{"compound": "amorphous InGaZnO4 cooled from the melt at 270 K/ps", "system": "Ga atom (bonded to 4 O; 3.67 Å from the defect) at interstitial H (charge -1; as a hydroxyl; nearest metals Ga at 2.4 Å, In at 2.6 Å, In at 2.6 Å, Zn at 3.0 Å and Ga at 3.2 Å)", "method": "LAK on r2SCAN geometries", "remark": "such values missed their lab check; a learned potential made the glass; it may ionize in a larger cell; metals trap two of the electrons, and in HSE06 such forms are almost never as stable as charge +1; includes a lasting rearrangement of the glass", "⁷¹Ga C_Q [MHz]": -10.0}
{"compound": "amorphous In-Ga oxide (In:Ga = 1:1)", "system": "Ga atom (bonded to 4 O at 1.81 to 1.85 Å), defect-free, quenched sample 3", "method": "DFT (r2SCAN)", "remark": "such values missed their lab check; a learned potential made the glass; the sign means little, as η is near 1", "⁷¹Ga C_Q [MHz]": -5.8, "quadrupole asymmetry parameter η": 0.92}
{"compound": "amorphous Ga2O3 (a-Ga2O3)", "system": "Ga atom (bonded to 4 O; 3.91 Å from the defect) at interstitial H (charge -1; as H on metal; nearest metals Ga at 1.5 Å, Ga at 1.9 Å, Ga at 2.9 Å, Ga at 3.2 Å and Ga at 3.3 Å)", "method": "LAK on r2SCAN geometries", "remark": "such values missed their lab check; a learned potential made the glass; usually not the lowest form at this charge; the sign means little, as η is near 1", "⁷¹Ga C_Q [MHz]": -17.3}
{"compound": "amorphous ternary oxide containing gallium and zinc in a mole ratio of 5 to 1", "system": "Ga atom (bonded to 4 O at 1.78 to 1.90 Å), pristine structure from quench run 1", "method": "HSE06 on r2SCAN geometries", "remark": "such values missed their lab check; a learned potential made the glass; the sign means little, as η is near 1", "⁷¹Ga C_Q [MHz]": -16.9}
{"compound": "amorphous ternary oxide containing indium and gallium in a mole ratio of 3 to 1", "system": "Ga atom (bonded to 4 O at 1.82 to 1.93 Å), pristine structure from quench run 3", "method": "r2SCAN with semicore states", "remark": "such values missed their lab check; a learned potential made the glass; the sign means little, as η is near 1", "⁷¹Ga C_Q [MHz]": 18.2}
{"compound": "amorphous oxide with a metal composition of In:Ga:Zn = 1:4:1", "system": "Ga atom (bonded to 5 O; 2.56 Å from the defect) at interstitial H (charge -1; as a hydroxyl; nearest metals Ga at 2.6 Å, In at 2.7 Å, In at 2.8 Å, In at 2.9 Å and Zn at 2.9 Å)", "method": "DFT (r2SCAN)", "remark": "such values missed their lab check; a learned potential made the glass; metals trap two of the electrons, and in HSE06 such forms are almost never as stable as charge +1; includes a lasting rearrangement of the glass", "⁷¹Ga C_Q [MHz]": -8.1, "quadrupole asymmetry parameter η": 0.48}
{"compound": "amorphous oxide with a metal composition of In:Ga:Zn = 1:2:1", "system": "Ga atom (bonded to 5 O; 3.85 Å from the defect) at interstitial H (charge -1; as H on metal; nearest metals Ga at 1.7 Å, Zn at 1.7 Å, Ga at 2.5 Å, Zn at 2.7 Å and Ga at 3.0 Å)", "method": "LAK on r2SCAN geometries", "remark": "such values missed their lab check; a learned potential made the glass; usually not the lowest form at this charge; includes a lasting rearrangement of the glass", "⁷¹Ga C_Q [MHz]": -10.6}
{"compound": "amorphous In-Ga-Zn oxide (In:Ga:Zn = 2:1:1)", "system": "Ga atom (bonded to 5 O; 3.15 Å from the defect) at an O vacancy holding two H (charge +2; as one H on metal and a hydroxyl; the missing O was bonded to 3 In; nearest metals In at 1.9 Å, In at 2.1 Å, In at 2.3 Å, In at 3.1 Å and Ga at 3.3 Å)", "method": "LAK on r2SCAN geometries", "remark": "such values missed their lab check; a learned potential made the glass", "⁷¹Ga C_Q [MHz]": 17.3}